First-principles data

ThCr2Si2-type LaCo2P2 (I4/mmm); PET-OMat-S (machine-learned potential); formation energy: -1.02 eV/atom
In4AlAs2Sb3 (R3m); r²SCAN; formation energy: -0.28 eV/atom
ordered Cd0.8Hg0.2S (Imm2, no. 44); PET-MAD-S 1.6+D3(BJ) (machine-learned potential); formation energy: -0.74 eV/atom
AlC6 (P6/mmm, no. 191); optB88-vdW (remark: doubtful: it includes the strain energy of another functional's geometry); formation energy: 0.34 eV/atom
La3Pt2 (R-3); LAK (remark: doubtful: it includes the strain energy of another functional's geometry); formation energy: -1.11 eV/atom
ordered NbS0.75Se1.25 (P3m1, no. 156); PBE+D3(BJ); formation energy: -0.98 eV/atom
TiZrNb2O8 (Pmm2, no. 25); MACE-MPA-0 (machine-learned potential); formation energy: -2.85 eV/atom
Cd5S2Se2Te (Imm2, no. 44); DFT-LDA; formation energy: -0.54 eV/atom
cubic TiSrO3; WC; formation energy: -3.24 eV/atom [expt.: formation enthalpy = -398.9 kcal/mol]
B2 MgAu (Pm-3m); PET-MAD-S 1.6 (machine-learned potential); formation energy: -0.60 eV/atom
TiSiO4 (F-43m, no. 216), initial space group F-43m; SevenNet-0 (machine-learned potential); formation energy: -2.96 eV/atom
SnAu2Cd (F-43m, no. 216); DFT-LDA (remark: doubtful: it includes the strain energy of another functional's geometry); formation energy: 0.04 eV/atom
Pb3Cd3Se2Te4 (P3m1, no. 156); GGA-PBE; formation energy: -0.37 eV/atom
PtNiSi (F-43m); GGA-PBEsol (remark: doubtful: it includes the strain energy of another functional's geometry); formation energy: -0.62 eV/atom
Mg3GeO4 (Cm, no. 8); DFT-LDA (remark: doubtful: it includes the strain energy of another functional's geometry); formation energy: -2.48 eV/atom
PtHfGe2 (Pmn2_1, no. 31); GGA-PBE; formation energy: -0.50 eV/atom
Sn2AuIn (Fm-3m); GGA-PBE; formation energy: 0.05 eV/atom
InSc2Y2N5 (P1, no. 1), ordering with P1 symmetry, 63% of pairs unlike; MACE-MPA-0 (machine-learned potential); formation energy: -1.38 eV/atom
LaBC (I4mm, no. 107); GGA-PBEsol; formation energy: 0.21 eV/atom
FeAgSnSb (Pmn21); DFT-LDA (remark: doubtful: it includes the strain energy of another functional's geometry); formation energy: 0.27 eV/atom
cubic SbNa3; SCAN; formation energy: -0.49 eV/atom [expt.: SbNa3 (Na3Bi type, P63/mmc): formation enthalpy = -47.2 kcal/mol (298 K)]
AlB5P6 (Amm2, no. 38); PBE+D2 (remark: doubtful: it includes the strain energy of another functional's geometry); formation energy: 0.16 eV/atom
Ru3AgSi2 (P6/mmm, no. 191); GGA-PBEsol; formation energy: 0.16 eV/atom
ordered Mg0.75Hg0.25Te (R3m, no. 160); GGA-PBEsol; formation energy: -0.64 eV/atom